Computed values

When monoclinic Mn5B2 in C2/c (+1% uniaxial strain along [010]) is calculated with HSE06 (remark: doubtful: the result may owe much to the strain of another method's geometry), the DOS near EF (about ±0.4 eV) is 0.312 states/eV per atom, the spin polarisation of the electronic states near the Fermi level is -17.94 % and the maximum local spin moment is 3.164 μB. We ran LDA on orthorhombic Co2Ge in Pnma (no spin) and found that its DOS near EF (about ±0.4 eV) is 1.160 states/eV per atom.